Simulation summary

Crystal  Space group  Theory  Remark  Energy of mixing from HfAuCu4 and HfAgCu4 in the F-43m structure [meV/atom]
Hf4Ag3AuCu16  P-43m, cubic  GAM  doubtful: it includes the strain energy of another functional's geometry  -0.363